Computed values

orthorhombic Co2 Mo1 Ta1 W2 (Fmm2) / DFT-r2SCAN / mean atomic volume: 14.2 Å³/atom
Ba3As2 (P-3m1) / rev-vdW-DF2 / mean atomic volume: 39.0 Å³/atom
CsCl-type InPd / PET-OMAD-S (machine-learned potential) / mean atomic volume: 17.1 Å³/atom
rhombohedral Hg7 Se5 Te2 (R-3m) / DFT-r2SCAN / mean atomic volume: 24.9 Å³/atom
Mo2RuRh3Si2 (I4mm), -2.4% uniaxial strain along [110] / MACE-MPA-0 (machine-learned potential) / mean atomic volume: 13.5 Å³/atom
tetragonal Hf1 N2 Zn1 (I-42d) / PET-OMat-S (machine-learned potential) / mean atomic volume: 13.8 Å³/atom
Pt5InGe (P4/mmm) / TM / mean atomic volume: 16.1 Å³/atom
orthorhombic lutetium monosilicide (Cmcm) / HISS / mean atomic volume: 19.9 Å³/atom
TiSiC2 (P-4m2), at 10 GPa / DFT-PBEsol / mean atomic volume: 11.1 Å³/atom
CaSiAs2 (I-42d) / DFT-PBEsol / mean atomic volume: 23.3 Å³/atom
trigonal Al2 C2 Ti3 V1 (P3m1) / DFT-PBEsol / mean atomic volume: 13.1 Å³/atom
monoclinic Ge2 Pd1 Pt7 (Cm) / r²SCAN+rVV10 / mean atomic volume: 15.9 Å³/atom